First-principles data

| compound | space group | system | functional | remark | result |
|---|---|---|---|---|---|
| alpha-Al2O3 | R-3c | Be on Al's site, charge 0, spin 1/2, about C1 symmetry, nucleus: Al with 6 O at 1.86 to 2.00 Å, 2.0 Å from the atom with the most spin | DFT-HSE06 | the isotropic part lacks core polarization | smallest-magnitude principal component of A(²⁷Al) -9.54 MHz; intermediate-magnitude principal component of A(²⁷Al) -12.2 MHz; ²⁷Al principal hyperfine constant A_ii (largest in magnitude) -12.4 MHz |
| 4H-SiC | - | pair made of Cl at the C position and Al at the Si position (Cl_C–Al_Si), 4H polytype, charge -1, spin 1/2, on the hexagonal site of C and the quasi-cubic site of Si, about C1 symmetry, nucleus: Cl with 2 Si at 2.17 to 2.47 Å and 1 Al at 2.25 Å, part of the defect, 2.47 Å from the atom with the most spin | r²SCAN on HSE06 geometries | - | ³⁵Cl nuclear quadrupole coupling constant e²qQ/h -16.7 MHz; local spin population from Voronoi analysis 0.017 electrons |
| transition state of the gas-phase protolysis Ir(acac)(CO)2 + HBr → IrBr(CO)2 + Hacac | - | singlet path; Hacac: acetylacetone (enol), acac: acetylacetonate | ωB97X-D3(BJ) | - | imaginary frequency ν‡ (absolute value) 135 1/cm; q_Hirshfeld (first reactant fragment) 0.26 e |
| C | Fd-3m | B on C's site next to interstitial H, net spin 0 μB at charge 0 and 1 μB at charge -1 | DD-r²SCAN | the pair isn't bound at some charges | (0/-1) charge transition level above the VBM 4.20 eV; (0/-1) charge transition level below the CBM 1.39 eV |
| a shorted capacitor of polar (Pca21) Hf0.5Zr0.5O2 (111) between Rh(111) electrodes | - | 6 cation planes thick, ordered alloy, fcc Rh strained to fit the film, abrupt single-domain model, polarization counted from cubic fluorite, with 1/2 O removed and 1/2 F added for each outermost cation at its top interface, polarized away from the top interface | TASK on r²SCAN+rVV10 geometries | not checked against measurements | shift in the top-electrode electron injection barrier, referenced to the stoichiometric interface -0.35 eV |
| loss of one I atom from adsorbed CH3CH2I to the Ru(0001) surface, leaving C2H5* and I*, at a CH2CHCH2 precoverage of 2.9 per nm² | - | slab cell with a surface area of 1.02 nm² | optB88-vdW//rev-vdW-DF2 | the same calculation in rev-vdW-DF2 missed its lab check on clean surfaces' barriers; the program warned about an electronic state | forward barrier E_a,fwd, referenced to the adsorbed reactant 0.23 eV; reverse reaction barrier with respect to separately adsorbed products 1.73 eV; change in transition-state energy from the clean surface, with both energies relative to the gas 0.33 eV |
| amorphous In-Zn oxide (In:Zn = 5:1) | - | O atom (bonded to 3 In and 1 Zn; 3.03 Å from the defect) at an O vacancy holding two H (charge 0; as two H on metals; the missing O was bonded to 3 In; nearest metals In at 1.8 Å, In at 2.3 Å, In at 2.4 Å, In at 3.1 Å and In at 3.3 Å) | LAK on r²SCAN geometries | such values missed their lab check; a learned potential made the glass | ¹⁷O quadrupolar coupling constant C_Q 1.83 MHz |
| MgZnO2 (Pmc21) with Ce on 12.5% of the Zn sites (2.6×10²¹ cm⁻³) | - | ordered alloy, periodic array of neutral dopants, at the undoped r2SCAN lattice, no spin-orbit coupling | TASK on r²SCAN geometries | not checked against measurements; its carriers are neither clearly free nor bound | magnetic moment per impurity atom 1.27 μB; Ce local moment 1.05 μB; mag. moment on the atoms bonded to Ce -0.06 μB |
| SnZn2O4 | P4122 | interstitial Cu atom (Cu_i) | G0W0 from r²SCAN + r²SCAN relaxation energies | a lower state may be missing; less sure for a partly filled d or f shell; an unsure finite-size correction; the carriers may be the host's own; a charge may not be stable; the host's gap may be too narrow; not converged with the cell's size; not checked against measurements | (+3/+2) charge transition level above the VBM 0.37 eV |
| interstitial F at the coincidence interface of Al-terminated θ-CuAl2(001) with Ta-terminated WC-type TaN(0001) | - | one solute atom per 1.08 nm², matched at 3:15 surface cells, rotated by 15°, TaN strained by 0.1% and -3.7% | DFT-r2SCAN | this method missed its lab check; an idealized interface, with no sites tried inside the TaN; the host has moments that may be an artifact; the conductor would break within itself first; the fracture surfaces are metastable | solute-induced change in the work of separation per solute atom in the Rice-Wang model, solute on the TaN side after fracture (negative = embrittling) -1.27 eV; segregation-induced change in W_sep per unit area (solute staying on the TaN fracture surface) -0.19 J/m^2 |
| amorphous form of Ga2O3 | - | O atom (neighbours Ga at 1.84 Å (which has 5 O), Ga at 1.90 Å (3 O), Ga at 2.04 Å (5 O); 3.22 Å from the defect) at an O vacancy holding one H (charge 0; as H on metal; the missing O was bonded to 3 Ga; nearest metals Ga at 1.9 Å, Ga at 2.1 Å, Ga at 2.3 Å, Ga at 3.1 Å and Ga at 3.1 Å) | HSE06 on r²SCAN geometries | not checked against measurements; a learned potential made the glass; this form is never the stable one in HSE06 | oxygen-17 isotropic hyperfine coupling (HFC) -143 MHz; ¹⁷O hyperfine coupling A_xx (smallest-magnitude principal value) -130 MHz; principal ¹⁷O hyperfine coupling constant of intermediate magnitude -130 MHz; ¹⁷O hyperfine tensor eigenvalue of greatest magnitude -170 MHz |
| ZrSiO4 | I41/amd | Ru at the Zr position (Ru_Zr) | DD-RSH-CAM | - | highest thermodynamically stable charge state 2 e |
| pre-reactive complex for the protonolysis reaction ZrCl2F2 + HF → ZrClF3 + HCl in the gas phase | - | spin-zero state | PBE0-D3(BJ)//ωB97X-D3(BJ) | not checked against measurements | H(298 K) − ΣH(free reactants, 298 K) -29.3 kJ/mol |
| the transition state of the gas-phase protolysis RuCl3F + HF → RuCl2F2 + HCl | - | quintet path | ωB97X-D3(BJ) | - | Ru···Cl separation in the bond undergoing cleavage 2.55 Å; order of the breaking ruthenium-chlorine bond from Mayer analysis 0.60; H···F separation in the bond undergoing cleavage 1.24 Å; order of the breaking hydrogen-fluorine bond from Mayer analysis 0.34; length of the developing ruthenium–fluorine bond 2.01 Å; Mayer bond order between the bond-forming Ru and F atoms 0.49 |
| β-Si3N4(0001) functionalized with 6.0 NH2 and 6.0 NH per square nanometer | - | reaction N-Ti(NH2)(NMe2)2* + NH3 → N-Ti(NH2)2(NMe2)* + HNMe2 (co-reactant's ligand exchange; following N-H* + Ti(NMe2)4 → N-Ti(NMe2)3* + HNMe2 and then N-Ti(NMe2)3* + NH3 → N-Ti(NH2)(NMe2)2* + HNMe2; the grafted Ti is bonded to one NH of the surface), A_cell = 1.50 nm² | r²SCAN+rVV10 | - | vacuum-referenced highest occupied level of the unreacted slab -4.38 eV; E_LUMO − E_vac of the slab before reaction -1.27 eV; change in outward electric dipole moment per cell on forming the activated complex from the unreacted surface 0.14 e Å |
| amorphous gallium zinc oxide with an atomic Ga:Zn ratio of 5:1 | - | Ga atom (bonded to 5 O at 1.86 to 2.13 Å) (the higher in coupling of 2 such), undefected host, quenched structure no. 8 | HSE06 on r²SCAN geometries | such values missed their lab check; a learned potential made the glass | ⁷¹Ga QCC (C_Q) -14.7 MHz |